adsorbate-free Pt(111), Cl atom (in ClF; bonded to F, and to Pt of the surface) of reacted ClF3 (split into ClF (on Pt) and 2 × F (on Pt)), at a coverage of 0.94/nm² / r2SCAN+rVV10 (remark: other products may be lower) / internuclear distance of the chlorine-fluorine bond 1.69 Å / interatomic distance of the Cl-Pt bond (adsorbate to substrate) 2.33 Å / height above the topmost non-hydrogen atom of the adsorbate-free surface 2.4 Å